Calculated properties

crystal; symmetry; case; theory; remark; result
Cr3Si-type V₃Ge; -; Al_{Ge} center, 1 in 8; PET-MAD-S 1.6 (machine-learned potential); -; substitution energy E_sub 0.77 eV
W2Se3Te; C2/m; sheet, 2 layers; HSE06@PBE; -; IP 4.62 eV
B1 InN; -; (001) surface, 13.9 Å film; GGA-PBEsol; -; surface energy γ 0.93 J/m2
AuAlGa; F4̄3m; (110) surface, 6.4 Å film; GGA-PBEsol; -; "mean nearest-neighbour distance 2.607 Å; separation of the film's two opposite outermost atomic planes 4.597 Å; minimum distance between any two atoms 2.587 Å"
ZnVF₅; C2/c; -; r²SCAN; -; net magnetization 0.29 μB per atom
Fe2Ni3; C2/m; -; MACE-MPA-0 (machine-learned potential); without LO-TO splitting; top zone-centre optical mode 249 cm^-1
Li₂SnN₂; P3̄m1; -; GGA-PBEsol; -; calculated direct band gap 1.981 eV
Nb2W3Mo2; C2/m; (100) surface, 14.8 Å film; LDA; -; mean density of states in a window of roughly ±0.2 eV centred on EF 0.715 states/eV per atom
Sn₂GeTe₂Se₄; -; 2D sheet; PET-MAD-S 1.6 (machine-learned potential); -; E_mix (reference: Sn₂GeSe₆ and Sn₂GeTe₆ sheets of the same type) 13.37 meV/atom
ZrSnS₂Se₂; P3m1; Sb_{Sn} center, 1 in 4; PBE+D3(BJ); -; "a 3.711 Å; c-axis lattice parameter 11.89 Å; average nearest-neighbor distance at the 6-coordinate dopant site 2.651 Å; per-atom volume change ΔV/V0 0.367 %"
PtZnO₂; P4/nmm; -; rev-vdW-DF2; doubtful; electron band mass 0.20 m_0
Ga5As2Sb3; Imm2; (100) surface, 8.4 Å film; HSEsol; -; electron affinity 3.79 eV
Na₄TlCl₄Br; R3̄m; -; GGA-PBEsol; -; "calculated largest gap near EF 3.402 eV; calculated occupied-unoccupied gap 3.402 eV"
YScAuGa; P4̄3m; -; GGA-PBEsol; -; a 6.900 Å
NaSn2As2; R-3m; (11-20) surface, 8.1 Å film; GGA-PBE; -; work function Φ 4.44 eV
ordered Sn₀.₂₅Si₀.₇₅; P4̄m2; Al_{Sn} center, 1 in 8; r²SCAN; -; "a 4.010 Å; c-axis lattice parameter 5.753 Å; average nearest-neighbor distance at the 4-coordinate dopant site 2.443 Å; per-atom volume change ΔV/V0 -1.109 %"
Li₃PSe₄; I4̄2m; -; GGA-PBE; -; volume per atom 23.6 Å^3/atom
LaIrGe₃; I4mm; (100) surface, 8.9 Å film; PET-OMat-S (machine-learned potential); -; surface energy γ 0.92 J/m2
ordered Ge₀.₅Si₂.₅N₄; I4̄; neutral V_{Si} center (site 2 of 2), 28-atom cell; GGA-PBE; -; "cell spin magnetic moment 4 μ_B; largest atomic spin magnetic moment 0.436 μ_B"
InGaAsSb; P3m1; (11-20) surface, 4.3 Å film; vdW-DF-cx; doubtful: it includes the strain energy of another functional's geometry; surface energy γ 0.51 J/m2
Be₂Al₃GaO₈; Pm; -; HSE06+D4; doubtful: it includes the strain energy of another functional's geometry; mixing enthalpy with respect to P21/m BeGa₂O₄ and P21/m BeAl₂O₄ 6.173 meV/atom
Ta₂Te; P4/nmm; 2D sheet, 2 layers; r²SCAN; -; work function Φ 3.79 eV
Hg₂Zn₃S₄Se; Imm2; -; HSE06; -; calculated Eg 1.56 eV
ordered SnS₀.₅Se₀.₅; Pmn2₁; -; rVV10; -; "calculated largest gap near EF 0.691 eV; calculated occupied-unoccupied gap 0.691 eV"